First-principles data

compound	space group	case	theory	remark	result
ordered Cd0.5Hg0.5S	R3m	-	HISS	-	volume 25.2 Å³/atom
Sr2CuI6	C2/m	-	DFT-HSE06	-	net moment 0.11 μB/atom
ordered Al0.5Ga1.5Se3	Cm	-	r2SCAN+SOC	-	volume 28.1 Å³/atom
Nb2Ru	P-3m1	at 2 GPa	PET-OMAD-S (machine-learned potential)	-	volume 15.9 Å³/atom
WCu3	P63/mmc	on the lattice of WIr3	DFT-r2SCAN	-	density of states within about 0.2 eV of the Fermi level 0.766 states/eV per atom
Ta3N2S	P63/mmc	-	MS1	-	volume 12.1 Å³/atom
LaCo2BGe	I4mm	-	DFT-r2SCAN	-	density of states within about 0.2 eV of the Fermi level 0.532 states/eV per atom; Drude plasma energy (mean over directions) 3.259 eV; Drude plasma energy (in the basal plane) 2.628 eV; Drude plasma energy (along c) 4.248 eV; resistivity times mean free path, ρλ (mean over directions) 16.46 10⁻¹⁶ Ω m²; resistivity times mean free path, ρλ (in the basal plane) 24.14 10⁻¹⁶ Ω m²
W2Co3Al	Cmmm	-	DFT-r2SCAN	-	density of states within about 0.2 eV of the Fermi level 0.634 states/eV per atom
Cs2K2H3Br	Pmmm	-	PET-MAD-S 1.6 (machine-learned potential)	-	shear modulus (Hill average) 7.37 GPa; Young's modulus (Hill average) 18.38 GPa; highest zone-centre vibration of the computed cell 660.8 cm⁻¹; Poisson's ratio (Hill average) 0.247; longitudinal speed of sound in a polycrystal 2.876 km/s; transverse speed of sound in a polycrystal 1.668 km/s
HgTeSe2	C2/m	-	r2SCAN+D3(BJ)	-	volume 27.5 Å³/atom
ScPd2AgGa2	P-3m1	-	DFT (LDA)	-	density of states within about 0.2 eV of the Fermi level 0.442 states/eV per atom
TiV3C2P2	P3m1	-	vdW-DF-cx	-	volume 11.3 Å³/atom
Mo6RhAl	Pm-3	-	DFT (LDA)	-	volume 14.6 Å³/atom
zinc-blende BP	F-43m	-1% uniaxial strain along [110]	DFT-r2SCAN	-	energy relative to the unstrained cell 1.556 meV/atom; uniaxial stress, positive in tension -4.148 GPa
SnAuAgIn	P42/mmc	-	DFT-PBEsol	-	volume 20.4 Å³/atom
Ti3SeS5	P31m	-	rVV10	-	volume 20.1 Å³/atom
MgZr2O5	Cmcm	-	DFT-PBEsol	-	shear modulus (Hill average) 59.96 GPa; Young's modulus (Hill average) 158.8 GPa; Poisson's ratio (Hill average) 0.324; longitudinal speed of sound in a polycrystal 7.198 km/s; transverse speed of sound in a polycrystal 3.670 km/s
Pt3Pd	Pm-3m	-	DFT-HSE06	-	lowest optical phonon at the zone centre (negative if imaginary) 127.8 cm⁻¹
Zr2Zn	P63/mmc	-	vdW-DF-cx	-	energy of formation -0.15 eV/atom
TiAuIn	F-43m	+3% biaxial strain in the (001) plane, other dimensions held	DFT-HSE06	-	calculated smallest direct gap 0.948 eV
NaLaSe2	R-3m	-	PBE0@PBE	-	calculated band gap 3.59 eV
HfNb2Mo3N6	P312	-	DFT (LDA)	-	energy of formation -1.19 eV/atom
PdNi5	P-6m2	-	DFT-HSE06	doubtful	energy of formation -0.04 eV/atom
ordered MnIn0.5Ga0.5	P4/mmm	-	DFT-PBEsol	-	volume 14.4 Å³/atom